With r2SCAN+rVV10, we obtain for the (110) monoclinic Cd2MgSe3 surface in C2/m (film 11.2 angstroms in thickness) a theoretical minimum direct energy gap of 1.264 eV.

Calculations on a neutral vacant Se site (site 2 of 3) in orthorhombic Se3TaTeW in Imm2 (24 atoms per supercell, pure elements as reference) with r2SCAN+rVV10 yield a defect formation enthalpy ΔH_f of 3.62 eV.

Calculations on the (110) surface of Y8IrZn2 in C2/m (9.6 Å film) with vdW-DF3-opt1 yield a DOS near E_F (about ±0.2 eV) of 1.278 states/eV per atom.

Calculations on monoclinic GePb2Se2Te in C2/m with HSE06 hybrid DFT yield a theoretical band-gap energy of 0.44 eV.

With HLE17, we obtain for an In dopant on a Sn site in monoclinic ordered Mg1.5Cd0.5SnO4 in C2/m (1 out of 4) a total spin moment m_s of the cell of 0.995 Bohr magnetons and a max. atomic spin moment m_s of 0.218 Bohr magnetons.

With vdW-DF-cx, we obtain for cubic AlCu2Sc in Fm-3m a DOS near E_F (about ±0.4 eV) of 0.401 states/eV per atom.

Calculations on the (11-20) surface of SrMgAgZn in R3m (9.3 Å film) with WC (remark: doubtful: it includes the strain energy of another functional's geometry) yield an E_surf of 0.94 J/m².

Calculations on hexagonal As2CoHfY in P6_3mc with DFT (PBEsol) yield a shear modulus (VRH average) of 74.28 GPa, a Hill Young's modulus E_H of 185.7 GPa, an elastic stiffness constant C11 of 237.0 GPa, an elastic stiffness constant C12 of 103.7 GPa, an elastic stiffness constant C13 of 68.98 GPa and an elastic stiffness constant C33 of 177.9 GPa.

With HSE06 hybrid DFT, we obtain for monoclinic ordered Ba0.5Sr0.25Ca0.25Se0.5S0.5 in P2/m a hole effective mass (harmonic mean over directions) of 0.499 m0 and an energy relative to the composition-weighted average of Ba2SrCaSe4 and Ba2SrCaS4 in their P2/m forms of 8.731 meV/atom.

Calculations on hexagonal Ge2Pd6Sb in P-62m with r2SCAN+SOC (remark: doubtful: it includes the strain energy of another functional's geometry) yield a ΔH_f of -0.46 eV/atom.

With r2SCAN+rVV10, we obtain for the (101) tetragonal FeIr2Ti3 surface in P4/mmm (film 5.6 angstroms in thickness) (remark: doubtful) a DOS near E_F (about ±0.2 eV) of 0.562 states/eV per atom.

Calculations on a Ga dopant on a Nb site (4-fold site) in tetragonal Nb3Si2 in P4/mbm (1 out of 18) with r2SCAN+SOC yield a DOS near E_F (about ±0.4 eV) of 0.470 states/eV per atom.